Calculated properties

At the r2SCAN on r2SCAN+rVV10 geometries level, a surface Ti atom (bonded to H and 8 Si, and to C of the adsorbate; 0.1 Å above the adsorbate-free surface's top heavy atom) beside intact adsorbed GaMe3 on bare C54-phase TiSi$_2$(001) (adsorbed at an areal density of 0.64/nm²) (remark: the thin slab distorts; the surface is metastable, as it has a lower form; at best metastable, as a reacted form is lower) shows an initial-state Bader charge of Ti (no core hole) of 1.29 e and a Ti Bader charge (core-hole state, incl. hole charge) of 0.89 e.